Simulation summary

We ran HSE06 on a (110) slab of CuSi2N3 [Cmc2_1, orthorhombic] (thickness t = 9.5 Å) and found that its calculated smallest direct gap is 3.505 eV.